BaPd2Se4 [P21/m], p-type carriers by r²SCAN with spin–orbit coupling (remark: The undoped crystal's own electrons and holes change the coefficient by 10 μV/K or more up to 10¹⁸ per cm³ at 600 K and up to 10¹⁹ at 900 K, and the second set's often at heavier doping and lower temperature too. Those values, of which some even have their sign reversed, hang on the gap, and on giving electrons and holes the same relaxation time. r2SCAN usually makes a gap too narrow. HSE06 gives these bands a gap of 1.09 eV) → thermoelectric power (TEP) at 600 K with doping of 1e+18 per cubic centimetre 544 μV K⁻¹, thermoelectric power (TEP) at 600 K with doping of 1e+19 per cubic centimetre 494 μV K⁻¹, thermoelectric power (TEP) at 600 K with doping of 1e+20 per cubic centimetre 304 μV K⁻¹, thermoelectric power (TEP) at 600 K with doping of 1e+21 per cubic centimetre 140 μV K⁻¹
BiScO4 [Cmmm], n-type carriers by r²SCAN with spin–orbit coupling (remark: The undoped crystal's own electrons and holes change the coefficient by 10 μV/K or more up to 10¹⁸ per cm³ at 900 K, and the second set's often at heavier doping and lower temperature too. Those values hang on the gap, and on giving electrons and holes the same relaxation time. r2SCAN usually makes a gap too narrow. HSE06 gives these bands a gap of 1.80 eV) → thermoelectric power (TEP) at 600 K with doping of 1e+18 per cubic centimetre -420 μV K⁻¹, thermoelectric power (TEP) at 600 K with doping of 1e+19 per cubic centimetre -230 μV K⁻¹, thermoelectric power (TEP) at 600 K with doping of 1e+20 per cubic centimetre -84 μV K⁻¹
AgPdO2 [P2/m], p-type carriers by HSE06 with spin–orbit coupling → thermoelectric power (TEP) at 600 K with doping of 1e+18 per cubic centimetre 711 μV K⁻¹, thermoelectric power (TEP) at 600 K with doping of 1e+19 per cubic centimetre 512 μV K⁻¹, thermoelectric power (TEP) at 600 K with doping of 1e+20 per cubic centimetre 317 μV K⁻¹, thermoelectric power (TEP) at 600 K with doping of 1e+21 per cubic centimetre 138 μV K⁻¹
Mg2ZnSe2S [Cmc21], p-type carriers by HSE06 with spin–orbit coupling → thermoelectric power (TEP) at 600 K with doping of 1e+18 per cubic centimetre 652 μV K⁻¹, thermoelectric power (TEP) at 600 K with doping of 1e+19 per cubic centimetre 455 μV K⁻¹, thermoelectric power (TEP) at 600 K with doping of 1e+20 per cubic centimetre 264 μV K⁻¹, thermoelectric power (TEP) at 600 K with doping of 1e+21 per cubic centimetre 109 μV K⁻¹
ZnInGaTeS3 [P1], p-type carriers by r²SCAN with spin–orbit coupling → thermoelectric power (TEP) at 600 K with doping of 1e+18 per cubic centimetre 692 μV K⁻¹, thermoelectric power (TEP) at 600 K with doping of 1e+19 per cubic centimetre 494 μV K⁻¹, thermoelectric power (TEP) at 600 K with doping of 1e+20 per cubic centimetre 301 μV K⁻¹, thermoelectric power (TEP) at 600 K with doping of 1e+21 per cubic centimetre 129 μV K⁻¹
3R-tungsten(IV) selenide, p-type carriers by r²SCAN with spin–orbit coupling (remark: The undoped crystal's own electrons and holes change the coefficient by 10 μV/K or more up to 10¹⁸ per cm³ at 900 K, and the second set's often at heavier doping and lower temperature too. Those values hang on the gap, and on giving electrons and holes the same relaxation time. r2SCAN usually makes a gap too narrow. HSE06 gives these bands a gap of 1.36 eV) → thermoelectric power (TEP) at 600 K with doping of 1e+18 per cubic centimetre 598 μV K⁻¹, thermoelectric power (TEP) at 600 K with doping of 1e+19 per cubic centimetre 402 μV K⁻¹, thermoelectric power (TEP) at 600 K with doping of 1e+20 per cubic centimetre 221 μV K⁻¹, thermoelectric power (TEP) at 600 K with doping of 1e+21 per cubic centimetre 74 μV K⁻¹
BaGe7P12 [R-3], p-type carriers by HSE06 with spin–orbit coupling → thermoelectric power (TEP) at 600 K with doping of 1e+18 per cubic centimetre 633 μV K⁻¹, thermoelectric power (TEP) at 600 K with doping of 1e+19 per cubic centimetre 436 μV K⁻¹, thermoelectric power (TEP) at 600 K with doping of 1e+20 per cubic centimetre 249 μV K⁻¹, thermoelectric power (TEP) at 600 K with doping of 1e+21 per cubic centimetre 102 μV K⁻¹
CaCN2 [R-3m], holes by HSE06 with spin–orbit coupling → thermoelectric power (TEP) at 600 K with doping of 1e+18 per cubic centimetre 667 μV K⁻¹, thermoelectric power (TEP) at 600 K with doping of 1e+19 per cubic centimetre 470 μV K⁻¹, thermoelectric power (TEP) at 600 K with doping of 1e+20 per cubic centimetre 276 μV K⁻¹, thermoelectric power (TEP) at 600 K with doping of 1e+21 per cubic centimetre 111 μV K⁻¹
CuNb3O8 [P21/c], electrons by HSE06 with spin–orbit coupling (remark: The electrons are so heavy that they may hop rather than move in bands, which the calculation assumes) → thermoelectric power (TEP) at 600 K with doping of 1e+18 per cubic centimetre -775 μV K⁻¹, thermoelectric power (TEP) at 600 K with doping of 1e+19 per cubic centimetre -577 μV K⁻¹, thermoelectric power (TEP) at 600 K with doping of 1e+20 per cubic centimetre -380 μV K⁻¹, thermoelectric power (TEP) at 600 K with doping of 1e+21 per cubic centimetre -191 μV K⁻¹
lithium platinate [C2/m], p-type carriers by HSE06 with spin–orbit coupling → thermoelectric power (TEP) at 600 K with doping of 1e+18 per cubic centimetre 837 μV K⁻¹, thermoelectric power (TEP) at 600 K with doping of 1e+19 per cubic centimetre 638 μV K⁻¹, thermoelectric power (TEP) at 600 K with doping of 1e+20 per cubic centimetre 440 μV K⁻¹, thermoelectric power (TEP) at 600 K with doping of 1e+21 per cubic centimetre 240 μV K⁻¹
α-Na2PtO3, p-type carriers by HSE06 with spin–orbit coupling → thermoelectric power (TEP) at 600 K with doping of 1e+18 per cubic centimetre 799 μV K⁻¹, thermoelectric power (TEP) at 600 K with doping of 1e+19 per cubic centimetre 600 μV K⁻¹, thermoelectric power (TEP) at 600 K with doping of 1e+20 per cubic centimetre 402 μV K⁻¹, thermoelectric power (TEP) at 600 K with doping of 1e+21 per cubic centimetre 205 μV K⁻¹
tetragonal bismuthyl iodide, n-type carriers by HSE06 with spin–orbit coupling → thermoelectric power (TEP) at 600 K with doping of 1e+18 per cubic centimetre -512 μV K⁻¹, thermoelectric power (TEP) at 600 K with doping of 1e+19 per cubic centimetre -314 μV K⁻¹, thermoelectric power (TEP) at 600 K with doping of 1e+20 per cubic centimetre -123 μV K⁻¹, thermoelectric power (TEP) at 600 K with doping of 1e+21 per cubic centimetre -48 μV K⁻¹
Sr2MgSb2 [Cmc21], n-type carriers by r²SCAN with spin–orbit coupling → thermoelectric power (TEP) at 600 K with doping of 1e+18 per cubic centimetre -475 μV K⁻¹, thermoelectric power (TEP) at 600 K with doping of 1e+19 per cubic centimetre -280 μV K⁻¹, thermoelectric power (TEP) at 600 K with doping of 1e+20 per cubic centimetre -113 μV K⁻¹
MgZn2As2 [P-3m1], holes by r²SCAN with spin–orbit coupling (remark: The undoped crystal's own electrons and holes change the coefficient by 10 μV/K or more up to 10¹⁹ per cm³ at 600 K and up to 10²⁰ at 900 K, and the second set's often at heavier doping and lower temperature too. Those values, of which some even have their sign reversed, hang on the gap, and on giving electrons and holes the same relaxation time. r2SCAN usually makes a gap too narrow. HSE06 gives these bands a gap of 0.58 eV) → thermoelectric power (TEP) at 600 K with doping of 1e+18 per cubic centimetre -113 μV K⁻¹, thermoelectric power (TEP) at 600 K with doping of 1e+19 per cubic centimetre 348 μV K⁻¹, thermoelectric power (TEP) at 600 K with doping of 1e+20 per cubic centimetre 203 μV K⁻¹, thermoelectric power (TEP) at 600 K with doping of 1e+21 per cubic centimetre 81 μV K⁻¹
TlIn3S5 [C2/m], electrons by r²SCAN with spin–orbit coupling → thermoelectric power (TEP) at 600 K with doping of 1e+18 per cubic centimetre -642 μV K⁻¹, thermoelectric power (TEP) at 600 K with doping of 1e+19 per cubic centimetre -444 μV K⁻¹, thermoelectric power (TEP) at 600 K with doping of 1e+20 per cubic centimetre -255 μV K⁻¹, thermoelectric power (TEP) at 600 K with doping of 1e+21 per cubic centimetre -99 μV K⁻¹
antiperovskite Sc3AlC, n-type carriers by HSE06 with spin–orbit coupling → thermoelectric power (TEP) at 600 K with doping of 1e+18 per cubic centimetre -34 μV K⁻¹, thermoelectric power (TEP) at 600 K with doping of 1e+19 per cubic centimetre -35 μV K⁻¹, thermoelectric power (TEP) at 600 K with doping of 1e+20 per cubic centimetre -42 μV K⁻¹, thermoelectric power (TEP) at 600 K with doping of 1e+21 per cubic centimetre -45 μV K⁻¹
Ca2TiSnSi2O10 [P-1], p-type carriers by HSE06 with spin–orbit coupling → thermoelectric power (TEP) at 600 K with doping of 1e+18 per cubic centimetre 796 μV K⁻¹, thermoelectric power (TEP) at 600 K with doping of 1e+19 per cubic centimetre 597 μV K⁻¹, thermoelectric power (TEP) at 600 K with doping of 1e+20 per cubic centimetre 399 μV K⁻¹, thermoelectric power (TEP) at 600 K with doping of 1e+21 per cubic centimetre 199 μV K⁻¹
LaSnSbO6 [P312], holes by r²SCAN with spin–orbit coupling → thermoelectric power (TEP) at 600 K with doping of 1e+18 per cubic centimetre 838 μV K⁻¹, thermoelectric power (TEP) at 600 K with doping of 1e+19 per cubic centimetre 640 μV K⁻¹, thermoelectric power (TEP) at 600 K with doping of 1e+20 per cubic centimetre 442 μV K⁻¹, thermoelectric power (TEP) at 600 K with doping of 1e+21 per cubic centimetre 242 μV K⁻¹
Sr2Mg(BO3)2 [R-3m], p-type carriers by HSE06 with spin–orbit coupling → thermoelectric power (TEP) at 600 K with doping of 1e+18 per cubic centimetre 640 μV K⁻¹, thermoelectric power (TEP) at 600 K with doping of 1e+19 per cubic centimetre 442 μV K⁻¹, thermoelectric power (TEP) at 600 K with doping of 1e+20 per cubic centimetre 249 μV K⁻¹, thermoelectric power (TEP) at 600 K with doping of 1e+21 per cubic centimetre 93 μV K⁻¹
boron subphosphide [R-3m], n-type carriers by HSE06 with spin–orbit coupling → thermoelectric power (TEP) at 600 K with doping of 1e+18 per cubic centimetre -576 μV K⁻¹, thermoelectric power (TEP) at 600 K with doping of 1e+19 per cubic centimetre -379 μV K⁻¹, thermoelectric power (TEP) at 600 K with doping of 1e+20 per cubic centimetre -191 μV K⁻¹, thermoelectric power (TEP) at 600 K with doping of 1e+21 per cubic centimetre -64 μV K⁻¹
K2Cu2GeS4 [P2/c], n-type carriers by HSE06 with spin–orbit coupling → thermoelectric power (TEP) at 600 K with doping of 1e+18 per cubic centimetre -478 μV K⁻¹, thermoelectric power (TEP) at 600 K with doping of 1e+19 per cubic centimetre -285 μV K⁻¹, thermoelectric power (TEP) at 600 K with doping of 1e+20 per cubic centimetre -128 μV K⁻¹, thermoelectric power (TEP) at 600 K with doping of 1e+21 per cubic centimetre -69 μV K⁻¹
scandium tellurate [P321], p-type carriers by r²SCAN with spin–orbit coupling (remark: The holes are so heavy that they may hop rather than move in bands, which the calculation assumes) → thermoelectric power (TEP) at 600 K with doping of 1e+18 per cubic centimetre 835 μV K⁻¹, thermoelectric power (TEP) at 600 K with doping of 1e+19 per cubic centimetre 637 μV K⁻¹, thermoelectric power (TEP) at 600 K with doping of 1e+20 per cubic centimetre 439 μV K⁻¹, thermoelectric power (TEP) at 600 K with doping of 1e+21 per cubic centimetre 243 μV K⁻¹
CaP7 [P21/c], p-type carriers by HSE06 with spin–orbit coupling → thermoelectric power (TEP) at 600 K with doping of 1e+18 per cubic centimetre 663 μV K⁻¹, thermoelectric power (TEP) at 600 K with doping of 1e+19 per cubic centimetre 465 μV K⁻¹, thermoelectric power (TEP) at 600 K with doping of 1e+20 per cubic centimetre 270 μV K⁻¹, thermoelectric power (TEP) at 600 K with doping of 1e+21 per cubic centimetre 98 μV K⁻¹
SVPO [C2/m], p-type carriers by r²SCAN with spin–orbit coupling (remark: The holes are so heavy that they may hop rather than move in bands, which the calculation assumes) → thermoelectric power (TEP) at 600 K with doping of 1e+18 per cubic centimetre 786 μV K⁻¹, thermoelectric power (TEP) at 600 K with doping of 1e+19 per cubic centimetre 587 μV K⁻¹, thermoelectric power (TEP) at 600 K with doping of 1e+20 per cubic centimetre 389 μV K⁻¹, thermoelectric power (TEP) at 600 K with doping of 1e+21 per cubic centimetre 193 μV K⁻¹
ZrCu2P2 [P-3m1], n-type carriers by HSE06 with spin–orbit coupling → thermoelectric power (TEP) at 600 K with doping of 1e+18 per cubic centimetre -4 μV K⁻¹, thermoelectric power (TEP) at 600 K with doping of 1e+19 per cubic centimetre -4 μV K⁻¹, thermoelectric power (TEP) at 600 K with doping of 1e+20 per cubic centimetre -5 μV K⁻¹, thermoelectric power (TEP) at 600 K with doping of 1e+21 per cubic centimetre -10 μV K⁻¹
Y3BiO7 [P-1], electrons by r²SCAN with spin–orbit coupling → thermoelectric power (TEP) at 600 K with doping of 1e+18 per cubic centimetre -562 μV K⁻¹, thermoelectric power (TEP) at 600 K with doping of 1e+19 per cubic centimetre -365 μV K⁻¹, thermoelectric power (TEP) at 600 K with doping of 1e+20 per cubic centimetre -181 μV K⁻¹, thermoelectric power (TEP) at 600 K with doping of 1e+21 per cubic centimetre -54 μV K⁻¹
W3MoTe8 [P-6m2], p-type carriers by r²SCAN with spin–orbit coupling (remark: The undoped crystal's own electrons and holes change the coefficient by 10 μV/K or more up to 10¹⁸ per cm³ at 600 K and up to 10¹⁹ at 900 K, and the second set's often at heavier doping and lower temperature too. Those values hang on the gap, and on giving electrons and holes the same relaxation time. r2SCAN usually makes a gap too narrow) → thermoelectric power (TEP) at 600 K with doping of 1e+18 per cubic centimetre 544 μV K⁻¹, thermoelectric power (TEP) at 600 K with doping of 1e+19 per cubic centimetre 366 μV K⁻¹, thermoelectric power (TEP) at 600 K with doping of 1e+20 per cubic centimetre 182 μV K⁻¹, thermoelectric power (TEP) at 600 K with doping of 1e+21 per cubic centimetre 69 μV K⁻¹
MgPdPt2O6 [Cmmm], electrons by HSE06 with spin–orbit coupling → thermoelectric power (TEP) at 600 K with doping of 1e+18 per cubic centimetre -743 μV K⁻¹, thermoelectric power (TEP) at 600 K with doping of 1e+19 per cubic centimetre -545 μV K⁻¹, thermoelectric power (TEP) at 600 K with doping of 1e+20 per cubic centimetre -350 μV K⁻¹, thermoelectric power (TEP) at 600 K with doping of 1e+21 per cubic centimetre -179 μV K⁻¹
HfGe2O6 [C2/c], n-type carriers by r²SCAN with spin–orbit coupling → thermoelectric power (TEP) at 600 K with doping of 1e+18 per cubic centimetre -514 μV K⁻¹, thermoelectric power (TEP) at 600 K with doping of 1e+19 per cubic centimetre -318 μV K⁻¹, thermoelectric power (TEP) at 600 K with doping of 1e+20 per cubic centimetre -142 μV K⁻¹, thermoelectric power (TEP) at 600 K with doping of 1e+21 per cubic centimetre -49 μV K⁻¹
monoclinic palladium diselenide, n-type carriers by r²SCAN with spin–orbit coupling (remark: The undoped crystal's own electrons and holes change the coefficient by 10 μV/K or more up to 10¹⁹ per cm³ at 300 K, up to 10²⁰ at 600 K and up to 10²⁰ at 900 K, and the second set's often at heavier doping and lower temperature too. Those values hang on the gap, and on giving electrons and holes the same relaxation time. r2SCAN usually makes a gap too narrow. HSE06 gives these bands a gap of 0.71 eV) → thermoelectric power (TEP) at 600 K with doping of 1e+18 per cubic centimetre -95 μV K⁻¹, thermoelectric power (TEP) at 600 K with doping of 1e+19 per cubic centimetre -119 μV K⁻¹, thermoelectric power (TEP) at 600 K with doping of 1e+20 per cubic centimetre -176 μV K⁻¹, thermoelectric power (TEP) at 600 K with doping of 1e+21 per cubic centimetre -68 μV K⁻¹
CuIn3P2S2 [P-4m2], n-type carriers by r²SCAN with spin–orbit coupling (remark: The undoped crystal's own electrons and holes change the coefficient by 10 μV/K or more up to 10¹⁸ per cm³ at 600 K and up to 10¹⁹ at 900 K, and the second set's often at heavier doping and lower temperature too. Those values hang on the gap, and on giving electrons and holes the same relaxation time. r2SCAN usually makes a gap too narrow. HSE06 gives these bands a gap of 1.02 eV) → thermoelectric power (TEP) at 600 K with doping of 1e+18 per cubic centimetre -196 μV K⁻¹, thermoelectric power (TEP) at 600 K with doping of 1e+19 per cubic centimetre -118 μV K⁻¹
indium sesquioxide [Pnma], p-type carriers by r²SCAN with spin–orbit coupling (remark: The undoped crystal's own electrons and holes change the coefficient by 10 μV/K or more up to 10¹⁸ per cm³ at 600 K and up to 10¹⁹ at 900 K, and the second set's often at heavier doping and lower temperature too. Those values, of which some even have their sign reversed, hang on the gap, and on giving electrons and holes the same relaxation time. r2SCAN usually makes a gap too narrow. HSE06 gives these bands a gap of 1.68 eV) → thermoelectric power (TEP) at 600 K with doping of 1e+18 per cubic centimetre 806 μV K⁻¹, thermoelectric power (TEP) at 600 K with doping of 1e+19 per cubic centimetre 619 μV K⁻¹, thermoelectric power (TEP) at 600 K with doping of 1e+20 per cubic centimetre 421 μV K⁻¹, thermoelectric power (TEP) at 600 K with doping of 1e+21 per cubic centimetre 230 μV K⁻¹